Simulation summary

Within DFT-HSE06, a substitutional germanium impurity at the aluminum site complexed with a substitutional sulfur impurity at the nitrogen site in Al1 N1 (charge +1, spin 1/2, about Cs symmetry, nucleus: Al with 4 N at 1.89 to 1.90 Å, 3.33 Å from the atom with the most spin) (remark: this charge is never the stable one; the isotropic part lacks core polarization) is found to have a smallest-magnitude principal component of A(²⁷Al) of 30.8 MHz, a principal ²⁷Al hyperfine coupling of second-largest magnitude of 31.0 MHz and a largest-magnitude principal value of the ²⁷Al hyperfine tensor of 38.4 MHz.

A substitutional gallium impurity at the aluminum site complexed with a substitutional hafnium impurity at the aluminum site in θ-Al2O3 (charge 0, spin 1/2, on the Al site with 4 O at a mean 1.77 Å and the Al site with 6 O at a mean 1.93 Å, about C1 symmetry, nucleus: Al with 6 O at 1.83 to 2.00 Å, 3.06 Å from the atom with the most spin) was studied in DFT-HSE06 (remark: this charge is never the stable one; the isotropic part lacks core polarization), where its smallest-magnitude principal component of A(²⁷Al) equals 47.7 MHz, its principal ²⁷Al hyperfine coupling of second-largest magnitude equals 47.9 MHz and its largest-magnitude principal value of the ²⁷Al hyperfine tensor equals 52.3 MHz.

A substitutional aluminum impurity at the silicon site complexed with a substitutional titanium impurity at the silicon site in beta-Si3N4 (charge 0, spin 1/2, about C1 symmetry, nucleus: Al with 4 N at 1.81 to 1.90 Å, part of the defect, 1.9 Å from the atom with the most spin) was studied in DFT-HSE06 (remark: the isotropic part lacks core polarization), where its smallest-magnitude principal component of A(²⁷Al) equals -18.5 MHz, its principal ²⁷Al hyperfine coupling of second-largest magnitude equals -19.7 MHz and its largest-magnitude principal value of the ²⁷Al hyperfine tensor equals -20.0 MHz.

Al on Ge's site next to Al on Ge's site in rutile GeO2 (space group P42/mnm) (charge -1, spin 1/2, about Cs symmetry, nucleus: Al with 6 O at 1.84 to 2.01 Å, part of the defect, 2.01 Å from the atom with the most spin) was studied in DFT-HSE06 (remark: the isotropic part lacks core polarization), where its smallest-magnitude principal component of A(²⁷Al) equals -10.9 MHz, its principal ²⁷Al hyperfine coupling of second-largest magnitude equals -13.7 MHz and its largest-magnitude principal value of the ²⁷Al hyperfine tensor equals -13.9 MHz.